Computed values

Fe4NiPtB6 (Amm2), 1 + 1 superlattice by DFT-PBEsol -> magnetic moment 0.22 μB per atom